Calculated properties

hafnium pyrovanadate (space group Pa$\bar{3}$), silver on the vanadium site (Ag$_\text{V}$), on 1 of 8 sublattice sites
functional: HSE06
average distance from the impurity site to the 4 nearest atoms: 1.954 Å
volumetric strain based on volume per atom: -3.199 %

Tl$_2$Cu$_2$ZrS$_4$ (thallium copper zirconium sulfide) (space group C2/m), (0 1 0) surface, thickness t = 3.7 Å
functional: LDA
remark: doubtful: it includes the strain energy of another functional's geometry
specific surface energy: 0.47 J m-2

Ga$_4$AlBN$_4$Bi$_2$ (space group Cm)
functional: MACE-MPA-0 (machine-learned potential)
remark: doubtful: it relaxed to a cell whose proportions differ from the given one's by over 8%
atomic volume: 17.2 Å^3/atom

Tl$_2$TcF$_6$ (thallium technetium fluoride) (space group P$\bar{3}$m1)
functional: v2-sregTM
remark: doubtful: the average over energy may be far from the value at the Fermi level itself, and can even change the other way
density of electronic states g(E) within roughly 0.4 eV on either side of the Fermi level: 0.925 states/eV per atom

Sb4SeSTe4 (space group Pm)
functional: r²SCAN+D3(BJ)
hole effective mass (harmonic mean over directions): 0.205 m_e
highest phonon frequency at q = 0 for the cell used in the calculation: 237.6 cm⁻¹
mixing energy relative to Sb$_2$SeTe$_2$ and Sb$_2$STe$_2$ in the P2/m structure: -0.110 meV per atom

silver aluminate (space group P6$_3$/mmc)
functional: GW (G0W0@r²SCAN)
calculated maximum bandgap in the neighbourhood of the Fermi energy: 2.940 eV
calculated energy gap between occupied and unoccupied states: 2.940 eV
measured: AgAlO2 (orthorhombic β, Pna21): band gap = 2.95 eV

Ca$_2$TiPb$_3$O$_{10}$ (calcium titanium lead oxide) (space group P$\bar{1}$)
functional: PBEsol
average nearest-neighbor distance around Pb (CN = 4): 2.132 Å

Pb$_2$SeTe (space group P4/nmm), neutral tellurium vacancy (V$_\text{Te}$), 32-atom supercell, referenced to the pure elements
functional: AM05
remark: doubtful: it includes the strain energy of another functional's geometry
defect formation energy: 2.02 eV